crystal & space group & case & functional & remark & result \\
\hline
the reaction cyclo[CCCHCHCH]* → CCHCHCHC* on Al-terminated Al3Ti(110) & - & - & RPBE//rev-vdW-DF2 & the top lies below the separated reactants or products & forward barrier E$_{a}$,fwd, referenced to the adsorbed reactant 0.56 eV \\
yttrium nickel borocarbide (YNi$_{2}$B$_{2}$C) & I4/mmm & r2SCAN-optimized geometry & r2SCAN + Boltzmann transport with a constant relaxation time & this method missed its lab check on Hall coefficients for a constant mean free path & ordinary Hall coefficient for B ∥ a and ω$_{cτ}$ ≪ 1 at 295 K (R$_{H}$ < 0 for electrons) -1.44 ×10⁻¹⁰ m³/C; normal Hall coefficient at 295 K in a weak magnetic field parallel to c (negative for n-type conduction) -1.70 ×10⁻¹⁰ m³/C; directionally averaged low-field Hall coefficient R$_{0}$ at T = 295 K -1.53 ×10⁻¹⁰ m³/C \\
MoNI* dissociation to MoN* and I* on the Mo/N termination of β-Mo$_{2}$N(001) & - & - & rev-vdW-DF2 & this method missed its lab check & forward barrier E$_{a}$,fwd, referenced to the adsorbed reactant 0.22 eV \\
alpha-Al2O3 & R-3c & Cl on O's site next to interstitial O, charge -1 & r2SCAN meta-GGA & - & Bader charge of one O atom 2.3 Å from the defect center -1.66 e; Bader charge of one O atom 2.4 Å from the defect center -1.65 e; Bader charge of one Al atom 3.1 Å from the defect center 2.50 e; Bader charge of one Al atom 3.7 Å from the defect center 2.49 e; Bader charge of one O atom 3.9 Å from the defect center -1.66 e; Bader charge of one O atom 4.2 Å from the defect center -1.65 e \\